DFT results

At the r2SCAN+rVV10 level, trigonal CdMnSe$_2$ (cadmium manganese selenide) (space group No. 156) shows a largest local spin magnetic moment μ$_{spin}$ of 4.456 μ_B.
According to DFT (PBE), hexagonal Hf-Mo-Cr-Mn compound Hf$_9$MoCr$_3$Mn (space group No. 194) has a magnetic moment per atom of 0.11 μB/atom.